Computed values

Within r2SCAN on HSE06 geometries, Pb incorporated on the Ga sublattice (PbGa) in beta-Ga2O3 (C2/m) (charge 0, spin 1/2, on the Ga site with 6 O at a mean 2.00 Å, about Cs symmetry, nucleus: Pb with 6 O at 2.19 to 2.35 Å, part of the defect and with the most spin) (remark: this charge is never the stable one; the isotropic part lacks core polarization) is found to have an isotropic ²⁰⁷Pb hyperfine coupling a of 38112 MHz and a b for ²⁰⁷Pb (A∥ = a + 2b) of -8.32 MHz.